Simulation summary

Formula, Symmetry, System, Method, Remark, Result
Pt2Au (110), I4/mmm, 4.0 Å thick film, optB88-vdW, -, density of states within about 0.2 eV of the Fermi energy 1.797 states/eV per atom
LaIrRhSb2, P4/nmm, "(100) surface, 6.8 Å film", vdW-DF-cx, -, density of states within about 0.2 eV of the Fermi energy 0.813 states/eV per atom
Co3Pd, P63/mmc, -, WC, -, density of states within about 0.2 eV of the Fermi energy 0.624 states/eV per atom; spin polarization near EF -53.34 %; max. atomic spin moment ms 1.878 Bohr magnetons
LaPdGe2Si, I4mm, "(100) surface, 6.7 Å film", r²SCAN+D3(BJ)-ATM, -, density of states within about 0.2 eV of the Fermi energy 0.573 states/eV per atom
Zr2CoNi, P2_1/m, -, DFT (LDA), -, density of states within about 0.2 eV of the Fermi energy 0.845 states/eV per atom
VNi2Ga, I4/mmm, -, DFT (r2SCAN), -, density of states within about 0.2 eV of the Fermi energy 0.772 states/eV per atom; ⟨vF⟩ 2.342 10⁵ m/s
Sr2MgZn (11-20), R3m, 7.1 Å thick film, hybrid DFT (HSE06), -, density of states within about 0.2 eV of the Fermi energy 0.733 states/eV per atom
LaSc2In3, P4/mmm, -, DFT (r2SCAN), -, density of states within about 0.2 eV of the Fermi energy 0.591 states/eV per atom
LaPd2SbP, P4/nmm, "(100) surface, 6.7 Å film", r²SCAN+SOC, doubtful, density of states within about 0.2 eV of the Fermi energy 0.420 states/eV per atom
Ti2PtAgAl2, P-6m2, "(11-20) surface, 8.8 Å film", hybrid DFT (HSE06), -, density of states within about 0.2 eV of the Fermi energy 0.705 states/eV per atom
NiCu2Sn4 (010), C2/m, 4.1 Å thick film, vdW-DF2, -, density of states within about 0.2 eV of the Fermi energy 0.530 states/eV per atom
HfZrO, P3m1, "(11-20) surface, 4.8 Å film", DFT (PBEsol), -, density of states within about 0.2 eV of the Fermi energy 0.729 states/eV per atom